Computed values

| Crystal | Case | Theory | Remark | Energy change on moving In from the film's middle to the site, negative if favorable [eV per In] |
|---|---|---|---|---|
| a free-standing (100) film of 6 cation layers cut from polar orthorhombic (Pca21) ZrO2 | polar axis c, 1×2 cell, bare, doped with 2 In for Zr and 1 O vacancy per 51 Å² cell, dopants in the outermost cation layer | r²SCAN on r²SCAN+rVV10 geometries | the same calculation in r2SCAN+rVV10 missed its lab check; the doped film is only metastable; the doped film is only metastable with the dopants in the middle; includes a rearrangement of a face with the dopants in the middle | -0.541 |